Compound, Symmetry, Method, Result
Cu1 Ga2 Mg1 Pd2, No. 164, r2SCAN, principal component of the electric field gradient at the gallium site 1.05 ×10²¹ V/m²; EFG asymmetry (Ga) 0.00; size of the Ga NMR quadrupolar coupling C_Q 4.36 MHz; highest nuclear quadrupole resonance frequency of gallium 2.18 MHz
Au1 Ga1 Sc2, No. 123, r2SCAN, number of electrons in occupied 3d states per Sc atom 1.8; centre of gravity of the occupied Sc 3d states with respect to the Fermi energy -2.31 eV; number of electrons in occupied 5d states per Au atom 9.6; centre of gravity of the occupied Au 5d states with respect to the Fermi energy -5.29 eV; number of electrons in occupied 4s states per Ga atom 1.3; centre of gravity of the occupied Ga 4s states with respect to the Fermi energy -6.63 eV
P1 Pd3 Sr1, No. 99, r2SCAN, unscreened Drude plasma frequency ħω_p 3.70 eV; solar absorptance at zero transmittance 50 %; visible transmittance T_vis at a film thickness of 10 nm 27 %; width of the photon-energy range with hyperbolic dispersion 0.00 eV; mean imaginary dielectric constant ε₂ due to interband transitions at wavelengths of 800 to 2500 nm 15
lutetium chromite (LuCrO3), No. 62, r2SCAN+U, mean Lu Bader volume 11.4 Å³; mean Cr Bader volume 7.4 Å³; mean O Bader volume 11.5 Å³
Ga2 In2 Mg3, No. 12, r2SCAN, g(E_F) 0.36 per eV per atom
Br1 Ca8 P5, No. 82, r2SCAN, "m_h (∥ ab) 0.71 mₑ; c-axis hole mass m_h,c 1.0 mₑ"
Pd2 Pt9 Rh1, No. 123, r2SCAN, d(log moment)/d(log volume) 4.97; bulk modulus 247 GPa
Br2 Cl3 Np1, No. 44, r2SCAN+rVV10, mean Np Bader volume 17.8 Å³; mean Br Bader volume 40.0 Å³; mean Cl Bader volume 33.6 Å³
Ga1 Ru2 V2, No. 63, r2SCAN, number of electrons in occupied 3d states per V atom 3.8; centre of gravity of the occupied V 3d states with respect to the Fermi energy -2.25 eV; number of electrons in occupied 4d states per Ru atom 7.3; centre of gravity of the occupied Ru 4d states with respect to the Fermi energy -3.12 eV; number of electrons in occupied 4s states per Ga atom 1.1; centre of gravity of the occupied Ga 4s states with respect to the Fermi energy -7.73 eV
ordered Hf0.5Ti1.5Cu, No. 99, r2SCAN, absorption cross section per unit volume of a small sphere in water from 400 to 700 nm 15 μm²/μm³; absorption cross section per unit volume of a small sphere in water from 700 to 1350 nm 4.2 μm²/μm³
Co1 Cr1 Ir6, No. 187, r2SCAN, magnetic polarization J 0.26 T; spin polarization P at the Fermi energy -22 %
C14H16MgN2O12, No. 2, HSE06, calculated band-gap energy 3.8 eV